First-principles data

fluorinated wurtzite ZnO(10-10) slab, 11.9 F per nm², F atom (bonded to Mo, and to 2 Zn of the surface) of intact adsorbed MoF6, 0.75 nm⁻² coverage | r2SCAN+rVV10 (remark: the surface is metastable, as it has a lower form; partly dissociated, with a bond stretched by over 18%; at best metastable, as a reacted form is lower; a bond of the surface opens) | d(F–Mo) 2.26 Å | shortest adsorbate–surface F–Zn distance 2.03 Å | max. F-Zn bond length (adsorbate-substrate) 2.05 Å | vertical position with respect to the top non-H surface atom prior to adsorption -1.5 Å
fluorinated rutile SnO2(110), with 4.7 terminal F and 4.7 bridging F per nm², surface F atom (bonded to Mo of the adsorbate; 0.9 Å above the adsorbate-free surface's top heavy atom) beside reacted MoO2Cl2 (turned into Cl2FMoO2 (with F from the slab, on F and Sn)), coverage 0.78 per nm² | r2SCAN+rVV10 (remark: other products may be lower) | bond length between surface F and adsorbate Mo 1.90 Å